Q: What does scalar-relativistic r2SCAN give for a pair of neutral Cu and Pb atoms in vacuum (lowest-energy state found, with respect to the isolated atoms) (remark: not checked against measurements)?
A: The interaction energy (0.8 Å apart) is 508.5 eV and the interaction energy (0.9 Å apart) is 314.5 eV.

Task: estimate the scalar-relativistic Hartree-Fock result for a pair of neutral Mo and Ta atoms in vacuum (lowest-energy state found, with respect to the isolated atoms) (remark: not checked against measurements; lacks spin-orbit coupling, which matters here).
Answer: interaction energy (1.8 Å apart) 4.930 eV and interaction energy (2 Å apart) 2.382 eV

Task: estimate the scalar-relativistic Hartree-Fock result for a pair of neutral Zn and Sr atoms in vacuum (lowest-energy state found, with respect to the isolated atoms) (remark: not checked against measurements).
Answer: interaction energy (0.25 Å apart) 11535.2 eV, interaction energy (0.3 Å apart) 7448.7 eV, interaction energy (0.35 Å apart) 4975.4 eV, interaction energy (0.4 Å apart) 3483.5 eV, interaction energy (0.45 Å apart) 2487.3 eV and interaction energy (0.5 Å apart) 1816.1 eV

Q: What does scalar-relativistic LDA give for a pair of neutral Hf and Pb atoms in vacuum (lowest-energy state found, with respect to the isolated atoms) (remark: not checked against measurements)?
A: The interaction energy (1 Å apart) is 332.2 eV and the interaction energy (1.1 Å apart) is 212.3 eV.

Q: What does scalar-relativistic ωB97M-V give for a pair of neutral Ba and Re atoms in vacuum (lowest-energy state found, with respect to the isolated atoms) (remark: not checked against measurements)?
A: The interaction energy (0.4 Å apart) is 8780.8 eV, the interaction energy (0.45 Å apart) is 6090.7 eV, the interaction energy (0.5 Å apart) is 4378.0 eV, the interaction energy (0.6 Å apart) is 2417.4 eV, the interaction energy (0.7 Å apart) is 1390.8 eV and the interaction energy (0.8 Å apart) is 826.7 eV.

Q: What does scalar-relativistic r2SCAN give for a pair of neutral Pd and Tl atoms in vacuum (lowest-energy state found, with respect to the isolated atoms) (remark: not checked against measurements; lacks spin-orbit coupling, which matters here)?
A: The interaction energy (1.8 Å apart) is 6.972 eV, the interaction energy (2 Å apart) is 0.882 eV, the interaction energy (2.2 Å apart) is -1.495 eV and the interaction energy (2.4 Å apart) is -2.260 eV.

Task: estimate the scalar-relativistic LDA result for a pair of neutral Sr and Cd atoms in vacuum (lowest-energy state found, with respect to the isolated atoms) (remark: not checked against measurements).
Answer: interaction energy (0.7 Å apart) 912.2 eV, interaction energy (0.8 Å apart) 551.1 eV, interaction energy (0.9 Å apart) 335.3 eV, interaction energy (1 Å apart) 210.2 eV, interaction energy (1.1 Å apart) 136.1 eV and interaction energy (1.2 Å apart) 90.45 eV

Q: What does scalar-relativistic Hartree-Fock give for an isolated pair of neutral Li and Ag atoms (lowest electronic state found, relative to the separate atoms) (remark: not checked against measurements)?
A: The interaction energy (0.1 Å apart) is 9487.5 eV, the interaction energy (0.125 Å apart) is 6534.3 eV, the interaction energy (0.15 Å apart) is 4740.3 eV, the interaction energy (0.2 Å apart) is 2801.3 eV, the interaction energy (0.25 Å apart) is 1816.6 eV and the interaction energy (0.3 Å apart) is 1218.9 eV.

Task: estimate the scalar-relativistic MP2 result for a pair of neutral K and Sc atoms in vacuum (lowest-energy state found, with respect to the isolated atoms) (remark: not checked against measurements; less sure, as one determinant describes the pair poorly).
Answer: interaction energy (0.6 Å apart) 531.4 eV

Task: estimate the scalar-relativistic r2SCAN result for a pair of neutral He and Ne atoms in vacuum (lowest-energy state found, with respect to the isolated atoms) (remark: this method missed its lab check on noble gases' repulsion below 80 eV).
Answer: interaction energy (1.2 Å apart) 4.502 eV, interaction energy (1.3 Å apart) 2.944 eV, interaction energy (1.4 Å apart) 1.916 eV, interaction energy (1.5 Å apart) 1.242 eV, interaction energy (1.6 Å apart) 0.801 eV and interaction energy (1.8 Å apart) 0.329 eV

Q: What does scalar-relativistic r2SCAN give for a pair of neutral Ne and Cl atoms in vacuum (lowest-energy state found, with respect to the isolated atoms) (remark: not checked against measurements)?
A: The interaction energy (0.125 Å apart) is 8771.9 eV, the interaction energy (0.15 Å apart) is 6468.1 eV, the interaction energy (0.2 Å apart) is 3812.0 eV, the interaction energy (0.25 Å apart) is 2398.1 eV, the interaction energy (0.3 Å apart) is 1594.2 eV and the interaction energy (0.35 Å apart) is 1116.5 eV.

Task: estimate the scalar-relativistic LDA result for a pair of neutral Ag and Re atoms in vacuum (lowest-energy state found, with respect to the isolated atoms) (remark: not checked against measurements; lacks spin-orbit coupling, which matters here).
Answer: interaction energy (1.8 Å apart) 5.720 eV, interaction energy (2 Å apart) 1.045 eV, interaction energy (2.2 Å apart) -0.858 eV and interaction energy (2.4 Å apart) -1.488 eV

Q: What does scalar-relativistic MP2 give for an isolated pair of neutral B and Ti atoms (lowest electronic state found, relative to the separate atoms) (remark: not checked against measurements; less sure, as one determinant describes the pair poorly)?
A: The interaction energy (1 Å apart) is 18.76 eV and the interaction energy (1.6 Å apart) is -1.718 eV.

Q: What does scalar-relativistic PBE0 give for a pair of neutral Ag and Pb atoms in vacuum (lowest-energy state found, with respect to the isolated atoms) (remark: not checked against measurements)?
A: The interaction energy (0.4 Å apart) is 8489.3 eV, the interaction energy (0.45 Å apart) is 5935.5 eV, the interaction energy (0.5 Å apart) is 4292.7 eV, the interaction energy (0.6 Å apart) is 2409.3 eV, the interaction energy (0.7 Å apart) is 1396.8 eV and the interaction energy (0.8 Å apart) is 830.8 eV.

Task: estimate the scalar-relativistic LDA result for a pair of neutral Li and Ru atoms in vacuum (lowest-energy state found, with respect to the isolated atoms) (remark: not checked against measurements).
Answer: interaction energy (1.4 Å apart) 1.852 eV, interaction energy (1.5 Å apart) 0.763 eV, interaction energy (1.6 Å apart) -0.088 eV, interaction energy (1.8 Å apart) -1.021 eV and interaction energy (2 Å apart) -1.769 eV

Q: What does scalar-relativistic PBE0 give for a pair of neutral Mn and Tc atoms in vacuum (lowest-energy state found, with respect to the isolated atoms) (remark: not checked against measurements)?
A: The interaction energy (1.2 Å apart) is 32.19 eV, the interaction energy (1.3 Å apart) is 17.47 eV, the interaction energy (1.4 Å apart) is 9.057 eV, the interaction energy (1.5 Å apart) is 4.521 eV, the interaction energy (1.6 Å apart) is 2.297 eV and the interaction energy (1.8 Å apart) is 0.793 eV.

Task: estimate the scalar-relativistic Hartree-Fock result for an isolated pair of neutral In and Pb atoms (lowest electronic state found, relative to the separate atoms) (remark: not checked against measurements; lacks spin-orbit coupling, which matters here).
Answer: interaction energy (2 Å apart) 5.667 eV, interaction energy (2.2 Å apart) 1.912 eV, interaction energy (2.4 Å apart) 0.085 eV and interaction energy (2.6 Å apart) -0.762 eV

Task: estimate the scalar-relativistic Hartree-Fock result for a pair of neutral Tc and Ir atoms in vacuum (lowest-energy state found, with respect to the isolated atoms) (remark: not checked against measurements; lacks spin-orbit coupling, which matters here).
Answer: interaction energy (1.8 Å apart) 6.483 eV and interaction energy (2 Å apart) 2.851 eV

Task: estimate the scalar-relativistic Hartree-Fock result for a pair of neutral Br and Sn atoms in vacuum (lowest-energy state found, with respect to the isolated atoms) (remark: not checked against measurements).
Answer: interaction energy (2.2 Å apart) -1.371 eV

Q: What does scalar-relativistic ωB97M-V give for a pair of neutral P and W atoms in vacuum (lowest-energy state found, with respect to the isolated atoms) (remark: not checked against measurements)?
A: The interaction energy (0.6 Å apart) is 848.4 eV, the interaction energy (0.7 Å apart) is 500.1 eV and the interaction energy (0.8 Å apart) is 308.9 eV.

Task: estimate the scalar-relativistic r2SCAN result for an isolated pair of neutral Sc and Ga atoms (lowest electronic state found, relative to the separate atoms) (remark: not checked against measurements).
Answer: interaction energy (1.1 Å apart) 62.68 eV, interaction energy (1.2 Å apart) 40.64 eV, interaction energy (1.3 Å apart) 26.49 eV, interaction energy (1.4 Å apart) 17.37 eV, interaction energy (1.5 Å apart) 11.42 eV and interaction energy (1.6 Å apart) 7.488 eV

Q: What does scalar-relativistic LDA give for a pair of neutral N and Zr atoms in vacuum (lowest-energy state found, with respect to the isolated atoms) (remark: not checked against measurements)?
A: The interaction energy (0.45 Å apart) is 797.9 eV, the interaction energy (0.5 Å apart) is 592.2 eV, the interaction energy (0.6 Å apart) is 341.1 eV, the interaction energy (0.7 Å apart) is 197.6 eV, the interaction energy (0.8 Å apart) is 112.6 eV and the interaction energy (0.9 Å apart) is 61.98 eV.

Task: estimate the scalar-relativistic Hartree-Fock result for a pair of neutral K and Rh atoms in vacuum (lowest-energy state found, with respect to the isolated atoms) (remark: not checked against measurements).
Answer: interaction energy (0.6 Å apart) 881.4 eV, interaction energy (0.7 Å apart) 528.4 eV, interaction energy (0.8 Å apart) 311.2 eV, interaction energy (0.9 Å apart) 187.6 eV, interaction energy (1 Å apart) 117.3 eV and interaction energy (1.1 Å apart) 75.77 eV

Task: estimate the scalar-relativistic Hartree-Fock result for an isolated pair of neutral H and Na atoms (lowest electronic state found, relative to the separate atoms) (remark: not checked against measurements).
Answer: interaction energy (0.05 Å apart) 2339.2 eV, interaction energy (0.07 Å apart) 1511.2 eV, interaction energy (0.1 Å apart) 920.5 eV, interaction energy (0.125 Å apart) 657.5 eV, interaction energy (0.15 Å apart) 488.6 eV and interaction energy (0.2 Å apart) 289.6 eV